Calculated properties

In2GeTe6 [C2/c], (100) surface, 12.4 Å film
functional: PBEsol
γ_surf: 0.4 J m-2